| formula | case | theory | remark | removal energy at the easiest site found, with any ligands taken from the surface [eV] |
|---|---|---|---|---|
| Ag(111) slab, initially bare, with F surface coverage of 4.6 atoms per square nanometre | removal of one surface atom as Ag(g), surface area of 0.86 nm² per cell | rev-vdW-DF2//r2SCAN+rVV10 | not checked against measurements; an upper bound | 3.13 |
| I/InP(110) with 12.2 I atoms nm⁻² adsorbed on the originally clean surface | removal of one surface atom as InI(g), surface area of 1.47 nm² per cell | rev-vdW-DF2//r2SCAN+rVV10 | not checked against measurements; a lower structure may exist; a rebuilt layer, which a real surface needn't reach; an upper bound | 1.07 |
| W(110) slab, initially bare, with I surface coverage of 1.2 atoms per square nanometre | removal of one surface atom as W(g), surface area of 0.85 nm² per cell | rev-vdW-DF2//r2SCAN+rVV10 | not checked against measurements; an upper bound | 10.05 |
| (010) surface of α-MoO₃ with 7.0 HCl per nm² adsorbed on the clean surface | removal of one surface atom as H2O(g), surface area of 1.29 nm² per cell | RPBE//r2SCAN+rVV10 | not checked against measurements; a rebuilt layer, which a real surface needn't reach; an upper bound; the slab may be too thin | 0.38 |
| HBr-covered 4H-SiC(11-20) (7.5 HBr per nm², starting from the bare surface) | removal of one surface atom as SiBr(g), surface area of 1.07 nm² per cell | RPBE//r2SCAN+rVV10 | not checked against measurements; an upper bound | 6.23 |
| GaN (10-10) slab, F-capped at every top Ga and H-capped at every top N, with 4.1 HF/nm² adsorbed | removal of one surface atom as NH3(g), surface area of 0.99 nm² per cell | HSE06//r2SCAN+rVV10 | not checked against measurements; a rebuilt layer, which a real surface needn't reach; an upper bound | 3.35 |
| O adsorbed on clean diamond C(100)-2×1 with unbuckled dimers, 7.9 atoms/nm² | removal of one surface atom as CO(g), surface area of 1.01 nm² per cell | RPBE//r2SCAN+rVV10 | not checked against measurements; a rebuilt layer, which a real surface needn't reach; an upper bound; r2SCAN+rVV10's magnetism here may be an artefact | 1.85 |
| Rh(100) slab, initially bare, with N surface coverage of 13.9 atoms per square nanometre | removal of one surface atom as Rh(g), surface area of 1.15 nm² per cell | RPBE//r2SCAN+rVV10 | not checked against measurements; a rebuilt layer, which a real surface needn't reach; an upper bound; r2SCAN+rVV10's magnetism here may be an artefact | 5.73 |